First-principles data

## underdense amorphous InGaZnO4 of density 5.24 g/cm³, O vacancy holding one H (charge 0; as H on metal; the missing O was bonded to 1 In, 1 Ga and 1 Zn; nearest metals In at 1.5 Å, Ga at 1.8 Å, Zn at 2.2 Å, Zn at 3.4 Å and Zn at 3.5 Å)
DFT-r2SCAN results
remark: not checked against measurements; a learned potential made the glass; this form is never the stable one in HSE06
rms EPR linewidth ΔB_rms (whole pattern, In, Ga and H hyperfine structure): 97.2 mT
standard deviation of the full EPR spectrum due to In, Ga and H hyperfine splittings excluding the largest-contributing nucleus: 60.6 mT
spin delocalization (participation ratio, fraction of the ~170-atom cell): 0.049